DFT results

ωB97M-V//ωB97X-D3(BJ) predicts that the gas-phase dissociation GaMe2(SMe)⁺ → GaMe2⁺ + SMe (remark: not checked against measurements) has a dissociation energy (T = 0 K) of 1.09 eV.